Simulation summary

Al₂SrSi₂ (#164), +3% biaxial strain in the (0001) plane, other dimensions held by DFT (PBE) => average nearest-neighbor distance ⟨dNN⟩ 2.726 Å, distance from strontium to the closest atom in its first coordination shell 3.247 Å, d_max from Sr to its first coordination shell 3.247 Å
GaBSb₂ (#160), on the lattice of InBSb2 by DFT (PBEsol) => average nearest-neighbor distance ⟨dNN⟩ 2.457 Å, mean Ga-site bond distance (CN = 4) 2.670 Å
Re2Cr (P-3m1), +2.4% biaxial strain in the (10-10) plane, other dimensions held by DFT (PBE) => average nearest-neighbor distance ⟨dNN⟩ 2.703 Å, distance from chromium to the closest atom in its first coordination shell 2.703 Å, d_max from Cr to its first coordination shell 2.793 Å
Ba2SnTiO6 (Amm2), +3% uniaxial strain along [010], other dimensions held by DFT (PBEsol) => average nearest-neighbor distance ⟨dNN⟩ 2.130 Å, distance from barium to the closest atom in its first coordination shell 2.809 Å, d_max from Ba to its first coordination shell 3.006 Å
Ga₆P₄SbAs (#8), on the lattice of Al6P4SbAs by DFT (PBEsol) => average nearest-neighbor distance ⟨dNN⟩ 2.395 Å, mean Ga-site bond distance (CN = 4) 2.435 Å
Ga3Al2Sb5 (R3m), +3% uniaxial strain along [1-100], other dimensions held by DFT (PBEsol) => average nearest-neighbor distance ⟨dNN⟩ 2.671 Å, distance from antimony to the closest atom in its first coordination shell 2.659 Å, d_max from Sb to its first coordination shell 2.704 Å
SnTaS₂Se₂, sheet, +1.6% biaxial strain in its plane by DFT-LDA => average nearest-neighbor distance ⟨dNN⟩ 2.501 Å, vertical height h between the lowest and highest atoms 3.008 Å, distance from sulfur to the closest atom in its first coordination shell 2.409 Å, d_max from S to its first coordination shell 2.747 Å
tetragonal Mo₂N, +3% biaxial strain in the (001) plane, other dimensions held by DFT (PBEsol) => average nearest-neighbor distance ⟨dNN⟩ 2.077 Å, distance from nitrogen to the closest atom in its first coordination shell 2.077 Å, d_max from N to its first coordination shell 2.173 Å
Ti₂ZrHfO₈ (#6), +1.5% shear strain between [100] and [010] by DFT (PBE) => average nearest-neighbor distance ⟨dNN⟩ 1.897 Å, distance from oxygen to the closest atom in its first coordination shell 1.799 Å, d_max from O to its first coordination shell 2.189 Å
TiCdPAs (#160), +2% biaxial strain in the (0001) plane, other dimensions held by DFT (PBEsol) => average nearest-neighbor distance ⟨dNN⟩ 2.414 Å, distance from arsenic to the closest atom in its first coordination shell 2.545 Å, d_max from As to its first coordination shell 2.762 Å
Pd5NiGe3 (Amm2), -2.4% biaxial strain in the (001) plane, other dimensions held by r2SCAN meta-GGA => average nearest-neighbor distance ⟨dNN⟩ 2.427 Å, distance from nickel to the closest atom in its first coordination shell 2.351 Å, d_max from Ni to its first coordination shell 2.353 Å
NbZr₂AlO₈ (#82), -3% uniaxial strain along [001], other dimensions held by r2SCAN meta-GGA => average nearest-neighbor distance ⟨dNN⟩ 1.888 Å, distance from zirconium to the closest atom in its first coordination shell 2.101 Å, d_max from Zr to its first coordination shell 2.280 Å
Ni₂SrGe₂ (#139), on the lattice of CaNi2Ge2 by DFT (PBEsol) => average nearest-neighbor distance ⟨dNN⟩ 2.484 Å, mean Sr-site bond distance (CN = 16) 3.170 Å
cristobalite-type BPO₄, on the lattice of BAsO4 by DFT (PBEsol) => average nearest-neighbor distance ⟨dNN⟩ 1.485 Å, mean P-site bond distance (CN = 4) 1.541 Å
WTe₂, sheet, +1.6% uniaxial strain in its plane, at right angles to a shortest lattice vector by DFT (PBEsol) => average nearest-neighbor distance ⟨dNN⟩ 2.709 Å, vertical height h between the lowest and highest atoms 3.602 Å, distance from tungsten to the closest atom in its first coordination shell 2.709 Å, d_max from W to its first coordination shell 2.719 Å, transverse in-plane strain ε_trans -0.222 %
Tl₂Ga₂SbBi₃ (#6), -3.6% biaxial strain in the (001) plane, other dimensions held by DFT (PBEsol) => average nearest-neighbor distance ⟨dNN⟩ 2.916 Å, distance from gallium to the closest atom in its first coordination shell 2.773 Å, d_max from Ga to its first coordination shell 2.996 Å